Computed values

Formula & Space group & System & Theory & Remark & Result & experiment \\
\hline
C$_{22}$H$_{12}$N$_{2}$O$_{2}$S & P$\bar{1}$ & at 0.5 GPa & DFT-LDA & doubtful & hole effective mass (harmonic mean over directions) 5.850 m0 & - \\
SiClF3 & Cmc21 & at 3 GPa & rVV10 & doubtful & hole effective mass (harmonic mean over directions) 2.841 m0 & - \\
MgCd$_{3}$SeTe$_{3}$ & R3m & - & DFT-LDA & - & hole effective mass (harmonic mean over directions) 0.197 m0 & - \\
RbKAuP (rubidium potassium gold phosphide) & P2$_{1}$/m & - & DFT-LDA & doubtful & hole effective mass (harmonic mean over directions) 1.280 m0 & - \\
C$_{7}$H$_{7}$ClO$_{4}$ & P$\bar{1}$ & at 1 GPa & r²SCAN+D3(BJ) & doubtful: two programs disagree under rVV10 & hole effective mass (harmonic mean over directions) 3.866 m0 & - \\
6H-ZnS & P63mc & -3% uniaxial strain along [11-20] & HSE06 hybrid DFT & - & hole effective mass (harmonic mean over directions) 0.472 m0 & unstrained ZnS (phase not stated): hole mass = 0.57 m_e (weighted average) \\
Tl$_{5}$HF$_{4}$ & C2/m & - & r2SCAN meta-GGA & - & hole effective mass (harmonic mean over directions) 0.415 m0 & - \\
C$_{10}$H$_{10}$Br$_{2}$N$_{2}$Pd & C2/m & -3% biaxial strain in the (100) plane & rVV10 & doubtful & hole effective mass (harmonic mean over directions) 2.694 m0 & - \\
TlPbBr$_{3}$ (thallium lead bromide) & R$\bar{3}$c & - & DFT (PBEsol) & - & hole effective mass (harmonic mean over directions) 0.294 m0; ΔE relative to Pnma 51.95 meV per atom & - \\
C4H10 & P21/c & -3.6% biaxial strain in the (001) plane, other dimensions held & HSE06+D3 & doubtful: two programs disagree under rVV10 & hole effective mass (harmonic mean over directions) 3.090 m0 & - \\
Li$_{2}$HgGeS$_{2}$Se$_{2}$ & Fmm2 & +1% biaxial strain in the (001) plane & GLLB-SC & doubtful & hole effective mass (harmonic mean over directions) 0.649 m0 & - \\
BaTl$_{2}$Se$_{2}$O$_{8}$ & R$\bar{3}$m & - & HSE06 hybrid DFT & doubtful: two programs disagree under PBEsol & hole effective mass (harmonic mean over directions) 2.717 m0 & - \\